Relaxed structures from a DFT study of interstitial H in amorphous In-Zn oxide (In:Zn = 1:2)

They can include metastable forms and reference structures, such as a clean host or a free molecule. Learned potentials proposed many of the starting structures, and made any amorphous part.

A periodic cell (HIn24O84Zn48, charge -1), relaxed in r2SCAN:
157
Lattice="12.4766 0 0 0 12.4766 0 0 0 12.4766" pbc="T T T"
Zn 2.682 7.905 0.032
O 8.735 0.555 0.248
O 9.504 9.181 0.24
O 11.251 11.434 0.245
O 2.712 9.856 0.293
In 6.611 -0.001 0.628
O 11.876 6.442 0.551
In 0.774 10.599 0.598
In 7.271 9.191 0.889
O 11.71 2.227 1.05
Zn 10.479 5.138 0.996
O 9.181 6.541 0.99
Zn 9.435 2.298 1.188
O 5.147 9.258 1.316
O 1.883 3.824 1.396
In 7.349 5.645 1.36
Zn 10.705 7.946 1.407
O 4.513 12.276 1.365
O 4.556 3.037 1.582
In 3.593 5.015 1.638
In 9.664 11.573 1.58
O 2.825 7.012 1.723
O 0.079 8.904 1.685
Zn 0.822 7.055 1.809
Zn 3.747 10.544 1.833
O 8.071 3.69 1.907
O 7.748 10.908 2.033
O 5.461 5.85 2.123
Zn 6.283 2.914 2.439
In 0.118 3.786 2.428
O 0.913 11.823 2.442
O 6.748 1.017 2.607
O 9.873 1.002 2.676
In 4.887 7.739 2.708
O 10.69 4.486 2.799
O 7.109 8.166 2.877
Zn 2.994 2.518 2.983
In 11.898 0.621 3.145
Zn 5.17 0.134 3.297
O 0.608 5.853 3.325
O 0.993 2.151 3.409
O 10.64 7.794 3.406
O 10.755 11.01 3.382
Zn 11.928 9.44 3.478
Zn 8.857 4.062 3.701
Zn 7.203 10.022 3.726
O 3.239 10.24 3.682
Zn 8.236 1.035 3.802
O 3.394 4.364 3.753
Zn 8.727 7.587 3.922
Zn 2.14 11.898 3.925
O 3.552 0.895 4.049
O 6.556 3.796 4.12
Zn 2.234 5.793 4.374
O 3.683 7.313 4.389
Zn 5.101 4.86 4.548
In 11.262 5.987 4.485
Zn 2.341 8.687 4.605
O 5.957 11.192 4.558
O 9.063 5.788 4.709
H 6.065 6.355 4.781
O 8.781 2.607 4.995
O 8.503 9.249 4.993
Zn 9.654 10.836 4.975
O 0.579 9.246 5.06
O 11.743 1.044 5.269
Zn 0.659 2.607 5.256
O 11.902 4.093 5.262
Zn 4.416 10.369 5.322
O 8.516 12.371 5.388
Zn 6.936 2.904 5.749
Zn 9.928 1.356 5.832
O 1.716 12.024 5.9
Zn 5.002 6.871 5.969
In 3.771 1.056 6.184
O 5.826 1.454 6.195
O 1.757 5.68 6.207
O 2.25 2.556 6.357
Zn 11.557 8.968 6.419
O 3.353 9.15 6.372
Zn 8.54 5.341 6.501
O 11.393 7.041 6.5
Zn 12.256 12.096 6.452
O 4.673 4.965 6.629
O 10.827 10.762 6.609
In 6.697 12.069 6.582
Zn 7.779 8.804 6.704
O 4.534 11.625 6.857
Zn 11.543 3.985 7.049
Zn 2.883 4.34 6.975
In 1.816 10.332 7.112
O 5.963 8.008 7.199
O 7.377 3.987 7.342
In 0.951 7.002 7.47
O 8.584 7.121 7.462
O 7.879 10.556 7.578
O 9.793 1.113 7.771
O 9.935 4.533 7.818
Zn 1.447 1.489 7.874
Zn 9.569 11.551 7.944
O 0.426 8.988 7.951
Zn 8.832 2.881 8.118
Zn 4.296 8.678 8.108
Zn 5.656 4.397 8.236
O 0.012 2.804 8.261
O 3.278 1.098 8.392
O 0.275 12.463 8.411
In 10.31 6.54 8.585
O 2.757 7.55 8.558
Zn 11.358 1.312 8.917
In 7.017 7.138 8.901
O 6.433 12.389 8.877
O 2.653 4.369 9.007
O 12.328 5.979 8.986
In 4.295 11.758 8.992
O 2.435 10.587 9.092
Zn 0.717 4.253 9.309
O 5.231 9.799 9.394
Zn 3.518 2.635 9.514
O 5.434 5.979 9.503
O 5.408 3.1 9.665
In 7.269 10.562 9.713
Zn 1.415 8.852 9.784
Zn 6.5 1.492 9.893
O 8.383 2.26 9.916
O 8.579 5.846 10.017
O 7.961 8.619 9.973
O 9.419 11.347 9.961
In 3.255 6.203 10.059
Zn 1.104 11.674 10.083
O 10.725 7.767 10.403
O 11.149 1.397 10.798
Zn 9.302 0.701 10.894
In 8.171 4.022 10.943
O 0.235 10.035 10.889
O 1.583 7.291 11.014
O 4.229 11.83 11.043
Zn 12.301 6.503 11.114
In 10.656 9.98 11.066
O 0.37 4.335 11.196
O 4.252 7.784 11.322
O 3.134 2.233 11.413
Zn 5.563 6.346 11.536
In 8.904 7.402 11.469
In 4.644 9.852 11.529
Zn 11.48 3.122 11.653
O 6.29 1.581 11.825
O 6.702 10.648 11.845
O 3.714 4.999 11.865
O 1.371 12.405 11.895
In 5.005 3.18 11.952
Zn 1.988 3.68 11.973
O 6.572 4.662 12.065
O 9.775 3.785 12.225
Zn 3.27 0.435 12.274
Zn 12.171 0.722 12.38
O 6.973 7.353 12.405

A periodic cell (HIn24O84Zn48, charge -1), relaxed in HSE06:
157
Lattice="12.4766 0 0 0 12.4766 0 0 0 12.4766" pbc="T T T"
Zn 2.661 7.888 0.013
O 9.533 9.133 0.163
O 8.733 0.581 0.269
O 2.686 9.839 0.299
O 11.239 11.466 0.301
In 0.771 10.612 0.633
In 6.612 12.468 0.627
O 11.876 6.392 0.654
In 7.272 9.178 0.856
O 11.704 2.297 1.01
O 9.166 6.545 0.961
Zn 10.426 5.12 1.054
Zn 9.457 2.33 1.191
In 7.35 5.646 1.312
O 5.149 9.233 1.297
O 1.901 3.793 1.424
Zn 10.708 7.922 1.403
O 4.527 12.255 1.362
O 4.577 3.05 1.559
In 3.609 5.007 1.622
In 9.659 11.644 1.633
O 2.804 6.978 1.695
O 0.073 8.914 1.686
Zn 3.758 10.521 1.819
O 8.082 3.718 1.902
Zn 0.82 7.058 1.863
O 5.47 5.87 2.045
O 7.774 10.883 1.993
Zn 6.297 2.912 2.425
In 0.115 3.793 2.415
O 0.893 11.855 2.461
O 6.759 1.007 2.601
O 9.904 1.035 2.697
In 4.922 7.723 2.695
O 10.694 4.456 2.84
O 7.118 8.174 2.846
Zn 2.96 2.539 3.007
In 11.894 0.611 3.229
Zn 5.164 0.141 3.291
O 0.595 5.828 3.348
O 0.936 2.179 3.448
O 10.636 7.781 3.398
O 10.739 11.025 3.407
Zn 11.898 9.431 3.477
Zn 8.827 4.071 3.723
O 3.42 4.376 3.725
Zn 7.203 10.025 3.7
O 3.243 10.28 3.675
Zn 8.237 1.052 3.818
Zn 8.729 7.593 3.926
Zn 2.138 11.913 3.94
O 3.546 0.912 4.052
O 6.557 3.779 4.115
Zn 2.259 5.807 4.324
O 3.693 7.357 4.341
In 11.249 5.967 4.501
Zn 5.112 4.842 4.563
Zn 2.351 8.727 4.583
O 5.96 11.189 4.55
O 9.048 5.795 4.71
H 6.026 6.386 4.725
O 8.768 2.602 5.001
O 0.578 9.248 5.042
O 8.484 9.257 4.986
Zn 9.637 10.844 5.008
O 11.733 1.04 5.316
Zn 0.598 2.656 5.302
Zn 4.41 10.382 5.316
O 11.888 4.148 5.39
O 8.506 12.382 5.404
Zn 6.923 2.9 5.758
Zn 9.922 1.386 5.868
O 1.702 11.997 5.923
Zn 4.973 6.879 5.965
In 3.771 1.058 6.186
O 5.816 1.435 6.181
O 1.872 5.742 6.166
O 2.256 2.548 6.347
Zn 11.566 8.979 6.408
O 3.357 9.149 6.368
Zn 8.548 5.33 6.51
O 11.388 7.068 6.453
Zn 12.246 12.086 6.491
O 4.694 4.961 6.615
O 10.813 10.758 6.631
In 6.685 12.063 6.575
Zn 7.788 8.804 6.709
O 4.529 11.626 6.855
Zn 2.894 4.34 6.954
In 1.834 10.316 7.124
Zn 11.702 4.231 7.229
O 5.966 7.995 7.198
O 7.366 3.974 7.341
In 0.973 7.008 7.397
O 8.594 7.121 7.462
O 7.865 10.568 7.578
O 9.795 1.115 7.799
O 9.911 4.527 7.817
Zn 1.46 1.467 7.871
O 0.44 8.966 7.932
Zn 9.549 11.569 7.953
Zn 8.846 2.896 8.127
Zn 4.298 8.659 8.114
Zn 5.665 4.416 8.245
O 0.068 2.786 8.3
O 3.293 1.083 8.39
O 0.277 12.449 8.433
O 12.338 5.736 8.636
In 10.315 6.498 8.566
O 2.747 7.54 8.552
Zn 11.382 1.335 8.916
In 7.034 7.15 8.896
O 6.413 12.373 8.884
O 2.725 4.365 8.997
In 4.291 11.737 8.988
O 2.425 10.564 9.098
Zn 0.828 4.205 9.366
O 5.234 9.786 9.4
Zn 3.547 2.616 9.515
O 5.435 6.013 9.491
O 5.422 3.107 9.676
In 7.258 10.552 9.709
Zn 1.356 8.824 9.775
Zn 6.497 1.488 9.889
O 8.366 2.277 9.926
O 8.021 8.633 9.932
O 8.5 5.844 9.997
In 3.265 6.207 10.041
O 9.393 11.378 9.985
Zn 1.098 11.647 10.095
O 10.795 7.495 10.383
O 11.152 1.408 10.805
Zn 9.293 0.751 10.907
In 8.152 4.04 10.926
O 0.171 10.024 10.896
O 1.55 7.251 10.981
O 4.188 11.789 11.03
In 10.629 10.124 11.144
O 0.371 4.376 11.211
Zn 12.299 6.442 11.238
O 4.231 7.783 11.313
O 3.125 2.233 11.412
In 8.939 7.386 11.421
Zn 5.565 6.352 11.521
In 4.634 9.837 11.525
Zn 11.458 3.152 11.63
O 6.246 1.542 11.819
O 3.701 4.992 11.85
O 6.691 10.641 11.837
In 5.004 3.172 11.944
O 1.351 12.384 11.917
Zn 2.001 3.696 11.998
O 6.56 4.65 12.053
O 9.757 3.823 12.196
Zn 3.271 0.427 12.258
O 6.997 7.366 12.347
Zn 12.175 0.753 12.402
